Computed values

Yb-doped zinc-blende AlN (25% of cations replaced), cell and ions relaxed to zero stress, single Al36Yb12N48 SQS cell
functional: HSE06 on r2SCAN+rVV10 geometries
remark: not checked against measurements
energy relative to the wurtzite phase: 116.2 meV per formula unit

Cl substituting for Al at the metastable form of the coincidence interface of Al3Sc(111) with N-terminated wurtzite AlN(000-1), A = 1.16 nm² per solute, coincidence lattice of 4:13 surface meshes, azimuthal rotation 13.9°, AlN strained by 3.2% and 3.2%
functional: PBEsol
remark: not checked against measurements; an idealized interface, with no sites tried inside the AlN; the clean interface may be only metastable; the solute relaxes over 1 Å off that site
segregation energy from a substitutional site in bulk Al3Sc (negative if bound) (most stable site): -2.00 eV

gas-phase dissociative ionization e⁻ + Ir(OMe)3 → Ir(OMe)2 + OCH3⁺ (rearranged) + 2 e⁻
functional: B2GP-PLYP-D3(BJ)//ωB97X-D3(BJ)
remark: not checked against measurements; a ground state's spin is unsure
thermochemical threshold energy at 0 K: 10.01 eV

reaction Al(N(CH3)2)Cl* → Al(N(CH3)2)* + Cl* on IrAl(110)
functional: non-spin-polarized r2SCAN+rVV10//rev-vdW-DF2 in VASP
remark: the same calculation in rev-vdW-DF2 missed its lab check; these minima needn't be the lowest
forward barrier from the local minimum just before the transition state: 0.225 eV
reverse barrier from the local minimum just after the transition state: 0.176 eV

β-Ga2O3, (N_O–N_O) defect complex, charge +2, on the O site with 3 Ga at 1.84 to 1.94 Å, atom: N with 1 N at 1.25 Å and 2 Ga at 1.99 to 2.18 Å, part of the defect
functional: r2SCAN ΔSCF
remark: such values missed their lab check
initial-state part of the N 1s shift (relative to N on O's site at charge -1): 4.90 eV

Ni-terminated δ-Ni2Si(100) with Hf substituted for one Ni atom 3.8 Å below the surface, unit cell with b < a < c
functional: rev-vdW-DF2
remark: this method missed its lab check on pure metals; the clean slab may be magnetic; a whole plane shifted sideways, so it may depend on the slab's size
substitution energy (Hf taken from solid Hf, Ni returned to ferromagnetic solid Ni): 0.94 eV

α-quartz SiO2(0001) with 9.7 geminal silanols per nm², etch step (*O)2Si(OH)2 + HF(g) → (*O)SiF(OH)2 + *OH (HF breaking the Si-O back bond), 1.44 nm² cell
functional: ωB97M-V//r2SCAN+rVV10 with a CCSD(T) cluster correction
remark: r2SCAN+rVV10 missed its lab check on barriers
activation barrier (from the adsorbed state): 1.68 eV
transition-state energy (relative to the separated reactants): 1.24 eV
reverse barrier: 1.14 eV

In-Ga-Zn oxide (amorphous, 10:1:1 metal atomic ratio), hydroxyl's O at interstitial H (charge +1)
functional: r2SCAN with half a core hole
remark: such values missed their lab check; a learned potential made the glass; some sites aren't minima in HSE06; some sites include a lasting rearrangement of the glass
centroid of the O K-edge absorption (over 528 to 548 eV, with 1 eV broadening, calibrated to ZnO's measured peak, mean over the 4 sites where it's bonded to 2 In and 1 Zn): 539.83 eV
centroid of the O K-edge absorption (over 528 to 548 eV, with 1 eV broadening, calibrated to ZnO's measured peak, mean over the 7 sites where it's bonded to 3 In): 539.81 eV
shift of the onset of the O K-edge absorption (relative to the same atom without the defect, mean over 15 sites): 2.22 eV
shift of the onset of the O K-edge absorption (relative to the same atom without the defect, lowest of 15 sites): 1.17 eV
shift of the onset of the O K-edge absorption (relative to the same atom without the defect, highest of 15 sites): 2.59 eV
scatter (1σ) of the shift of the onset of the O K-edge absorption (over 15 sites): 0.38 eV

SiMe3(NEt2) adsorbed on Ru(0001), with a full layer of H in fcc hollows, coverage 0.99 per nm², reacted: SiC7H20N (with H from the surface, unbound)
functional: r2SCAN+rVV10
remark: not checked against measurements; other products may be lower
reactive adsorption energy from the gas (negative if exothermic): -0.77 eV

aqueous cleavage of the Al-O bond of Al(OH)2(H2O)-OAl(OH)2(H2O) (a cluster model of Al2O3) by oxalic acid, extra explicit waters: 3, etchant: 1 M, path: new group binds to the metal first
functional: ωB97M-V/SMD//B3LYP-D4
remark: this method missed its lab check; no saddle was found, so a constrained structure stands in for it; includes the metal's uptake of water; the metal may hold too few waters; forms with a further bridge, which can be much lower, were left out
electronic energy of the second transition state relative to the separated reactants (Al-O forms): -96.7 kJ/mol

In-Ga-Zn oxide (amorphous, 2:2:1 metal atomic ratio), Zn atom (bonded to 4 O; 3.21 Å from the defect) at interstitial H (charge -1; as H on metal; nearest metals In at 1.7 Å, Ga at 2.5 Å, Ga at 2.6 Å, Zn at 3.2 Å and Ga at 3.3 Å)
functional: LAK on r2SCAN geometries
remark: such values missed their lab check; a learned potential made the glass; usually not the lowest form at this charge; includes a lasting rearrangement of the glass
quadrupole coupling C_Q of ⁶⁷Zn: 26.2 MHz

clean W(110) surface, reaction Mo(NtBu)2(NMe2)2 → Mo(NtBu)2(NMe2)* + NMe2* (Mo(NtBu)2(NMe2)2 = bis(tert-butylimido)bis(dimethylamido)molybdenum) at a full inhibitor layer of butanethiol (bound by BuSH → C4H9* + S* + ½ H2; 2.7 per nm²), cell footprint 1.48 nm²
functional: optB88-vdW//r2SCAN+rVV10
remark: not checked against measurements; an unconfirmed saddle; the inhibitors move aside, over an unknown barrier
transition-state energy (relative to the separated reactants): 0.48 eV
activation barrier (from the adsorbed state): 1.61 eV
shift of the transition-state energy by the inhibitor (inhibited less uninhibited surface, each at its best site): 5.28 eV

the aqueous conversion of [Ga(C4H5NO2)(OH)(H2O)4]²⁺ (octahedral, singlet, ligand bound by 1 carbonyl O, protonated at amide N) to [Ga(C4H4NO2)(H2O)5]²⁺ (octahedral, singlet, ligand bound by 1 amide N), balanced by liquid water; ligand, in any protonation state: succinimidate
functional: LC-ωPBE-D3(BJ)/SMD//B3LYP-D4 with no outer waters
remark: not checked against measurements
standard Gibbs energy change at 25 °C: -10.4 kJ/mol

single Cu adatom on the Mo(110) surface whose outermost layer is one-quarter Pb
functional: r2SCAN+rVV10
remark: not checked against measurements; the added element's arrangement is assumed
hopping diffusion barrier in the easiest direction: 0.784 eV

O absorbed interstitially just under the Si-terminated NiSi2(111) surface, weakest-bound O at 5.9 atoms/nm² (3/cell), most stable site at 2.58–5.16 Å depth, others still adsorbed
functional: rev-vdW-DF2
remark: the layer reconstructs the surface, and other reconstructions may be lower
height of O above the clean surface's top atoms: -4.92 Å
distance from O to the nearest Si: 1.69 Å
distance from O to the nearest Ni: 1.95 Å
distance from O to the nearest other O of the layer: 6.93 Å
Bader charge of O: -1.58 e

amorphous In2O3, In atom (neighbours O at 2.04, 2.10, 2.13 and 2.25 Å; nearest metal In at 3.13 Å; 3.85 Å from the defect) at an O vacancy (charge +2; the missing O was bonded to 4 In; nearest metals In at 2.1 Å, In at 2.2 Å, In at 2.3 Å, In at 2.7 Å and In at 3.5 Å)
functional: HSE06 ΔSCF on r2SCAN geometries
remark: not checked against measurements; a learned potential made the glass; the structure isn't a minimum in HSE06; includes a lasting rearrangement of the glass; without the cell's charged background, about 0.2 eV higher per unit of positive charge
core-level In 3d binding-energy shift (relative to its element's mean in the defect-free film): 0.60 eV

gaseous MnI(CO)3, name: tricarbonyliodomanganese
functional: binary-encounter-Bethe (BEB) theory on Hartree-Fock orbitals with an ωB97M-V threshold
remark: not checked against measurements; its ionization threshold is unsure; Hartree-Fock's electronic state may differ from DFT's; a ground state's spin is unsure
peak total electron-impact ionization cross section: 15.3 Å²
electron energy at the peak of the ionization cross section: 82 eV

the reaction CH3C(N)NH* → CH3C(N)N* + H* on Al/Co-terminated CoAl(110)
functional: RPBE//rev-vdW-DF2
remark: not checked against measurements
reaction energy (each species adsorbed separately): -0.17 eV

sapphire (Al2O3), P_O defect, defect charge -1, conc. 1E20 cm-3, w/o free-carrier scattering, directional avg.
functional: PBEsol (partly with r2SCAN force constants) + T-matrix and Boltzmann transport
remark: the same calculation in r2SCAN missed its lab check on dopants that give free carriers; the defect's scattering is probably a little low
lattice thermal conductivity at 200 K: 44.3 W/(m K)
lattice thermal conductivity at 400 K: 20.2 W/(m K)
lattice thermal conductivity at 600 K: 13.8 W/(m K)

4H-SiC (space group P63mc), Li_C defect, Wyckoff 2a site, 4-fold coordinated by Si, mean neighbour distance 1.89 Å
functional: r2SCAN
Bader charge of the Li atom (defect charge +3): 0.81 e
Bader charge of the Li atom (defect charge +2): 0.81 e
Bader charge of the Li atom (defect charge 0): 0.81 e
Bader charge of the Li atom (defect charge -1): 0.82 e

GaN(10-10) with one OH on each surface Ga atom and one H on each surface N atom
functional: r2SCAN ΔSCF on r2SCAN+rVV10 geometries
remark: its lab check passed, but had no case like this
core-level N 1s binding energy (interior line, about 6 Å deep, from the vacuum level, calibrated to one measured line): 402.17 eV

gaseous TaCl4(OEt), name: tetrachloro(ethoxo)tantalum
functional: ωB97X-D3(BJ)
shortest Ta-Cl distance (center to ligand): 2.294 Å
longest Ta-Cl distance (center to ligand): 2.345 Å
Ta-O distance: 1.820 Å
smallest Cl-Ta-Cl angle: 88 degrees
largest Cl-Ta-Cl angle: 177 degrees
smallest Cl-Ta-O angle: 89 degrees

bare Ge(100), with buckled dimers (p(2×2)), C atom (in C2H6N; bonded to 3 H and N; one of 2 alike) of the adsorbed product of the step SiMe3(NMe2) → SiMe3* + NMe2*, coverage 0.78 per nm²
functional: r2SCAN on r2SCAN+rVV10 geometries
remark: the product may have lower forms
Bader charge of C (ground state): 0.41 e
Bader charge of C (with the core hole, counting its charge): -0.76 e
adsorbate's gain of Bader electrons with the core hole (which overstates the charge transfer): 0.18
range of the initial-state C 1s shifts over the like atoms (highest less lowest): 0.10 eV

reaction Ta((CH3)3CNH)(NH)* → Ta((CH3)3CN)(NH)* + H* on N-terminated ε-TaN(10-11)
functional: rev-vdW-DF2
N-H distance in the transition state (breaking bond): 1.38 Å
magnitude of the transition state's imaginary frequency (rigid slab): 1104 cm-1
net Bader charge on the adsorbate in the transition state: 0.01 e
zero-point correction to the forward barrier: -0.17 eV